Computed values

Calculations on SrCa$_{2}$LaS$_{4}$ (strontium calcium lanthanum sulfide) [P2/m, No. 10] with r²SCAN yield a 11 component of the elastic stiffness tensor in Voigt notation of 114 GPa, a 12 component of the elastic stiffness tensor in Voigt notation of 34.3 GPa, a 13 component of the elastic stiffness tensor in Voigt notation of 41.3 GPa, a 22 component of the elastic stiffness tensor in Voigt notation of 114 GPa, a 23 component of the elastic stiffness tensor in Voigt notation of 44.6 GPa and a 33 component of the elastic stiffness tensor in Voigt notation of 104 GPa. Calculations on the Ba-Ir compound BaIr$_{2}$ [P6/mmm, No. 191] with r²SCAN yield a 11 component of the elastic stiffness tensor in Voigt notation of 212 GPa, a 12 component of the elastic stiffness tensor in Voigt notation of 148 GPa, a 13 component of the elastic stiffness tensor in Voigt notation of 41.7 GPa, a 33 component of the elastic stiffness tensor in Voigt notation of 119 GPa and a 44 component of the elastic stiffness tensor in Voigt notation of 24.9 GPa. Calculations on ScNi3P2 [C2/m] with r²SCAN yield a 44 component of the elastic stiffness tensor in Voigt notation of 100 GPa, a 55 component of the elastic stiffness tensor in Voigt notation of 86.2 GPa, a 66 component of the elastic stiffness tensor in Voigt notation of 78.9 GPa, a 15 component of the elastic stiffness tensor in Voigt notation of 6.8 GPa, a 25 component of the elastic stiffness tensor in Voigt notation of 2.3 GPa and a 35 component of the elastic stiffness tensor in Voigt notation of -15.1 GPa. Calculations on Ba$_{2}$SrO$_{3}$ (barium strontium oxide) [Fddd, No. 70] with r²SCAN yield a 11 component of the elastic stiffness tensor in Voigt notation of 135 GPa, a 12 component of the elastic stiffness tensor in Voigt notation of 48.5 GPa, a 13 component of the elastic stiffness tensor in Voigt notation of 55.3 GPa, a 22 component of the elastic stiffness tensor in Voigt notation of 144 GPa, a 23 component of the elastic stiffness tensor in Voigt notation of 48.0 GPa and a 33 component of the elastic stiffness tensor in Voigt notation of 134 GPa. With r²SCAN, we obtain for Ba3Mg4Au4 [Immm] a 11 component of the elastic stiffness tensor in Voigt notation of 66.5 GPa, a 12 component of the elastic stiffness tensor in Voigt notation of 40.9 GPa, a 13 component of the elastic stiffness tensor in Voigt notation of 28.8 GPa, a 22 component of the elastic stiffness tensor in Voigt notation of 59.1 GPa, a 23 component of the elastic stiffness tensor in Voigt notation of 23.2 GPa and a 33 component of the elastic stiffness tensor in Voigt notation of 66.9 GPa. Calculations on Y3Ru3Zn [Cmcm] with r²SCAN yield a 11 component of the elastic stiffness tensor in Voigt notation of 136 GPa, a 12 component of the elastic stiffness tensor in Voigt notation of 71.7 GPa, a 13 component of the elastic stiffness tensor in Voigt notation of 82.2 GPa, a 22 component of the elastic stiffness tensor in Voigt notation of 140 GPa, a 23 component of the elastic stiffness tensor in Voigt notation of 97.6 GPa and a 33 component of the elastic stiffness tensor in Voigt notation of 154 GPa. Calculations on the Fe-Ni-Ir compound Fe$_{3}$Ni$_{4}$Ir [C2/m, No. 12] with r²SCAN yield a 44 component of the elastic stiffness tensor in Voigt notation of 138 GPa, a 55 component of the elastic stiffness tensor in Voigt notation of 87.4 GPa, a 66 component of the elastic stiffness tensor in Voigt notation of 132 GPa, a 15 component of the elastic stiffness tensor in Voigt notation of -19.8 GPa, a 25 component of the elastic stiffness tensor in Voigt notation of -11.1 GPa and a 35 component of the elastic stiffness tensor in Voigt notation of 43.6 GPa. Calculations on ordered Zr$_{0.5}$Ti$_{0.5}$O$_{2}$ [P2$_{1}$/c, No. 14] with r²SCAN yield a 46 component of the elastic stiffness tensor in Voigt notation of -45.2 GPa.